Computed values

| formula | system | method | remark | result |
|---|---|---|---|---|
| (101) surface of α-cristobalite SiO2 with a single-silanol density of 4.9 nm⁻² | C atom (in C2H6NSi; bonded to 2 H, N and Si) of the adsorbed product of the step O-SiH(NMe2)2* → O-SiH(NMeCH2)* + HNMe2 (earlier: SiH(NMe2)3 binds at O-H and loses NMe2 as HNMe2), coverage 0.61 per nm² | r2SCAN ΔSCF on r2SCAN+rVV10 geometries | its lab check passed, but had no case like this; the product may have lower forms | core-level C 1s binding energy (from the vacuum level of the adsorbate-free surface, calibrated to one measured line) 290.70 eV |
| bare Ru(0001) | C atom (bonded to 2 O and C) of intact adsorbed EtCOOH, coverage 0.99 per nm² | r2SCAN ΔSCF on r2SCAN+rVV10 geometries | its lab check passed, but had no case like this | core-level C 1s binding energy (from the Fermi level, calibrated to one measured line) 287.54 eV |
| Mo(110) (clean surface) | C atom (bonded to H and 2 C, and to 3 Mo of the surface) of intact adsorbed CoCp2, coverage 0.89 per nm² | r2SCAN ΔSCF on r2SCAN+rVV10 geometries | its lab check passed, but had no case like this; partly dissociated, with a bond stretched by over 18% | core-level C 1s binding energy (from the Fermi level, calibrated to one measured line) 284.37 eV |
| clean α-Al2O3(0001) slab | C atom (bonded to 2 H and 2 C) of intact adsorbed EtCOOH, coverage 0.73 per nm² | PBEsol ΔSCF on r2SCAN+rVV10 geometries | at best metastable, as a reacted form is lower | core-level C 1s binding energy (from the vacuum level of the adsorbate-free surface, calibrated to one measured line) 291.25 eV |
| unpassivated silicon (100) in the p(2×2) tilted-dimer structure | C atom (in C4H10Al; bonded to 2 H, C and Al; one of 2 alike) of reacted AlEt3 (split into C4H10Al (on Si) and C2H5 (on Si)), coverage 0.85 per nm² | HSE06 ΔSCF on r2SCAN+rVV10 geometries | its lab check passed, but had no case like this; other products may be lower | core-level C 1s binding energy (from the vacuum level of the adsorbate-free surface, calibrated to one measured line) 288.12 eV |
| HfO2(001) (monoclinic, aminated, 3.8 bridging NH2 + 3.8 bridging OH per nm²) | C atom (in C3H9Si; bonded to 3 H and Si; one of 3 alike) of reacted SiMe3Cl (split into C3H9Si (on N) and Cl (on Hf)), coverage 0.95 per nm² | HSE06 ΔSCF on r2SCAN+rVV10 geometries | its lab check passed, but had no case like this; the surface is metastable, as it has a lower form; other products may be lower | core-level C 1s binding energy (from the vacuum level of the adsorbate-free surface, calibrated to one measured line) 289.11 eV |